DFT results

- PuGe (Pnma, orthorhombic), +1.5% biaxial strain in the (100) plane: PBEsol longest Pu–neighbour distance in the first coordination sphere 3.432 Å, strain perpendicular to the (100) plane -1.510 %